DFT results

FeLi2SiO4 (space group Pmn2_1) by r²SCAN+U => density 3.27 g/cm³, energy above competing phases -24 meV/atom